DFT results

Q: What does B2GP-PLYP-D3(BJ)//ωB97X-D3(BJ) give for gaseous RuMe(CO)2 (name: dicarbonyl(methyl)ruthenium) (remark: not checked against measurements)?
A: The vertical ionization energy is 8.88 eV, the adiabatic ionization energy is 7.16 eV, the vertical electron affinity is 2.12 eV, the adiabatic electron affinity is 2.41 eV and the anion vertical detachment energy is 2.61 eV.

Q: What does B2GP-PLYP-D3(BJ)//ωB97X-D3(BJ) give for gaseous Al(acac)2 (name: bis(acetylacetonato)aluminium) (remark: not checked against measurements)?
A: The vertical ionization energy is 4.77 eV and the adiabatic ionization energy is 4.43 eV.

Q: What does ωB97M-V//ωB97X-D3(BJ) give for gaseous Me2NNH2 (name: 1,1-dimethylhydrazine)?
A: The vertical ionization energy is 8.80 eV and the adiabatic ionization energy is 7.17 eV.

Q: What does CCSD(T)//ωB97X-D3(BJ) give for gaseous Fe(CO)(NO) (name: carbonyl(nitrosyl)iron) (remark: not checked against measurements)?
A: The vertical ionization energy is 7.48 eV, the vertical electron affinity is 1.05 eV, the adiabatic electron affinity is 1.32 eV and the anion vertical detachment energy is 2.08 eV.

Q: What does B2GP-PLYP-D3(BJ)//ωB97X-D3(BJ) give for gaseous Mo(dmae)2 (name: bis(2-dimethylaminoethoxo)molybdenum) (remark: not checked against measurements; a ground state's spin is unsure)?
A: The vertical ionization energy is 5.28 eV and the adiabatic ionization energy is 4.62 eV.

Q: What does CCSD(T)//ωB97X-D3(BJ) give for gaseous SnH3Br (name: bromotrihydridotin) (remark: not checked against measurements)?
A: The vertical ionization energy is 10.43 eV, the adiabatic ionization energy is 10.06 eV, the adiabatic electron affinity is 0.67 eV and the anion vertical detachment energy is 2.15 eV.

Task: estimate the B2GP-PLYP-D3(BJ)//ωB97X-D3(BJ) result for gaseous SnMe2(OH) (name: hydroxodimethyltin) (remark: not checked against measurements).
Answer: vertical ionization energy 7.51 eV, adiabatic ionization energy 6.59 eV, vertical electron affinity 1.21 eV, adiabatic electron affinity 1.86 eV and anion vertical detachment energy 2.42 eV

Q: What does PBE0-D3(BJ)//ωB97X-D3(BJ) give for gaseous RhCp(CO)(N2) (name: carbonyl(cyclopentadienyl)(dinitrogen)rhodium) (remark: not checked against measurements)?
A: The vertical ionization energy is 7.21 eV, the adiabatic ionization energy is 7.02 eV, the adiabatic electron affinity (the anion is in loosely held pieces) is 0.43 eV and the anion vertical detachment energy (the anion is in loosely held pieces) is 1.80 eV.

Task: estimate the r2SCAN-D4//ωB97X-D3(BJ) result for gaseous OF (name: oxygen monofluoride) (remark: not checked against measurements).
Answer: vertical ionization energy 12.75 eV, vertical electron affinity 1.53 eV and anion vertical detachment energy 2.29 eV

Task: estimate the B2GP-PLYP-D3(BJ)//ωB97X-D3(BJ) result for gaseous ZrCpCl3 (name: trichloro(cyclopentadienyl)zirconium) (remark: not checked against measurements).
Answer: vertical ionization energy 9.79 eV, adiabatic ionization energy 9.34 eV, vertical electron affinity 0.48 eV, adiabatic electron affinity 1.00 eV and anion vertical detachment energy 1.39 eV

Q: What does ωB97M-V//ωB97X-D3(BJ) give for gaseous Rh(CO)(NO) (name: carbonyl(nitrosyl)rhodium) (remark: not checked against measurements; unsure, as CCSD(T) disagrees)?
A: The vertical ionization energy is 8.45 eV.

Task: estimate the PBE0-D3(BJ)//ωB97X-D3(BJ) result for gaseous GaMe2(NEt2) (name: (diethylamido)dimethylgallium).
Answer: vertical ionization energy 7.56 eV

Q: What does B2GP-PLYP-D3(BJ)//ωB97X-D3(BJ) give for gaseous GeMe2(NMe2) (name: (dimethylamido)dimethylgermanium) (remark: not checked against measurements)?
A: The vertical ionization energy is 6.53 eV, the adiabatic ionization energy is 5.63 eV, the vertical electron affinity is 0.55 eV, the adiabatic electron affinity is 1.24 eV and the anion vertical detachment energy is 2.05 eV.

Task: estimate the r2SCAN-D4//ωB97X-D3(BJ) result for gaseous CN (name: cyano radical) (remark: not checked against measurements).
Answer: vertical ionization energy 14.15 eV, vertical electron affinity 3.77 eV and anion vertical detachment energy 3.78 eV

Q: What does PBE0-D3(BJ)//ωB97X-D3(BJ) give for gaseous IrHF2 (name: difluorohydridoiridium) (remark: not checked against measurements)?
A: The vertical ionization energy is 10.37 eV, the adiabatic ionization energy is 10.29 eV, the vertical electron affinity is 2.00 eV, the adiabatic electron affinity is 2.30 eV and the anion vertical detachment energy is 2.64 eV.

Task: estimate the r2SCAN-D4//ωB97X-D3(BJ) result for gaseous SnCl3(NHMe) (name: trichloro(methylamido)tin) (remark: not checked against measurements).
Answer: vertical ionization energy 9.44 eV, vertical electron affinity 0.65 eV, adiabatic electron affinity 2.16 eV and anion vertical detachment energy 3.42 eV

Q: What does ωB97M-V//ωB97X-D3(BJ) give for gaseous ZrF2(OH)2 (name: difluorodihydroxozirconium) (remark: not checked against measurements)?
A: The vertical ionization energy is 12.20 eV and the adiabatic ionization energy is 11.27 eV.

Task: estimate the PBE0-D3(BJ)//ωB97X-D3(BJ) result for gaseous Sn(tBu)(NMe2)3 (name: (tert-butyl)tris(dimethylamido)tin) (remark: not checked against measurements).
Answer: vertical ionization energy 6.98 eV, adiabatic ionization energy 6.72 eV, adiabatic electron affinity 0.16 eV and anion vertical detachment energy 1.21 eV

Q: What does PBE0-D3(BJ)//ωB97X-D3(BJ) give for gaseous PtBr (name: platinum monobromide) (remark: not checked against measurements; includes a large, rough spin-orbit shift)?
A: The vertical ionization energy is 9.23 eV, the vertical electron affinity is 2.16 eV, the adiabatic electron affinity is 2.16 eV and the anion vertical detachment energy is 2.16 eV.

Q: What does CCSD(T)//ωB97X-D3(BJ) give for gaseous CH3C≡CH (name: propyne)?
A: The vertical ionization energy is 10.59 eV and the adiabatic ionization energy is 10.30 eV.

Task: estimate the ωB97M-V//ωB97X-D3(BJ) result for gaseous TaCl3(OMe) (name: trichloro(methoxo)tantalum) (remark: not checked against measurements).
Answer: vertical ionization energy 7.36 eV, adiabatic ionization energy 6.50 eV and vertical electron affinity 0.85 eV

Q: What does ωB97M-V//ωB97X-D3(BJ) give for gaseous GaCpMe2 (name: (cyclopentadienyl)dimethylgallium) (remark: not checked against measurements)?
A: The vertical ionization energy is 8.31 eV, the adiabatic ionization energy is 7.71 eV, the adiabatic electron affinity (the anion is rearranged) is 0.11 eV and the anion vertical detachment energy (the anion is rearranged) is 1.19 eV.

Q: What does ωB97M-V//ωB97X-D3(BJ) give for gaseous Fe(CO)3(NCMe) (name: (acetonitrile)tricarbonyliron) (remark: not checked against measurements)?
A: The vertical ionization energy is 6.62 eV, the adiabatic electron affinity is 0.53 eV and the anion vertical detachment energy is 1.02 eV.

Task: estimate the r2SCAN-D4//ωB97X-D3(BJ) result for gaseous TaCl3 (name: tantalum trichloride) (remark: not checked against measurements; a ground state's spin is unsure).
Answer: vertical ionization energy 7.60 eV, adiabatic ionization energy 7.49 eV, vertical electron affinity 1.04 eV, adiabatic electron affinity 1.28 eV and anion vertical detachment energy 1.75 eV

Q: What does PBE0-D3(BJ)//ωB97X-D3(BJ) give for gaseous AsMe (name: methylarsenic) (remark: not checked against measurements)?
A: The vertical ionization energy is 8.71 eV, the vertical electron affinity is 0.61 eV, the adiabatic electron affinity is 0.67 eV and the anion vertical detachment energy is 0.67 eV.

Q: What does ωB97M-V//ωB97X-D3(BJ) give for gaseous GeCl2(CO) (name: carbonyldichlorogermanium) (remark: not checked against measurements)?
A: The vertical ionization energy is 10.09 eV, the adiabatic ionization energy is 9.56 eV, the vertical electron affinity is 0.52 eV, the adiabatic electron affinity is 1.31 eV and the anion vertical detachment energy is 1.98 eV.

Task: estimate the ωB97M-V//ωB97X-D3(BJ) result for gaseous TeCl(OiPr) (name: chloro(isopropoxo)tellurium) (remark: not checked against measurements).
Answer: vertical ionization energy 8.39 eV, vertical electron affinity 0.38 eV, adiabatic electron affinity 1.96 eV and anion vertical detachment energy 3.39 eV

Task: estimate the ωB97M-V//ωB97X-D3(BJ) result for gaseous WS2 (name: tungsten disulfide) (remark: not checked against measurements; a ground state's spin is unsure).
Answer: vertical ionization energy 8.29 eV, adiabatic ionization energy 8.11 eV, vertical electron affinity 2.28 eV and adiabatic electron affinity 2.59 eV

Q: What does B2GP-PLYP-D3(BJ)//ωB97X-D3(BJ) give for gaseous Mo(NMe2)4 (name: tetrakis(dimethylamido)molybdenum) (remark: not checked against measurements)?
A: The vertical ionization energy is 5.00 eV and the adiabatic ionization energy is 4.99 eV.

Task: estimate the PBE0-D3(BJ)//ωB97X-D3(BJ) result for gaseous NbO(OMe) (name: methoxooxoniobium) (remark: not checked against measurements).
Answer: vertical ionization energy 7.23 eV, adiabatic ionization energy 6.99 eV and vertical electron affinity 0.81 eV

Q: What does ωB97M-V//ωB97X-D3(BJ) give for gaseous BaI2 (name: barium diiodide) (remark: not checked against measurements)?
A: The vertical ionization energy is 8.72 eV, the adiabatic ionization energy (the cation is rearranged) is 7.83 eV and the adiabatic electron affinity is 1.09 eV.

Task: estimate the PBE0-D3(BJ)//ωB97X-D3(BJ) result for gaseous PH(tBu) (name: (tert-butyl)hydridophosphorus) (remark: not checked against measurements).
Answer: vertical ionization energy 8.60 eV, adiabatic ionization energy (the cation is rearranged) 6.66 eV, vertical electron affinity 0.88 eV, adiabatic electron affinity 0.97 eV and anion vertical detachment energy 0.99 eV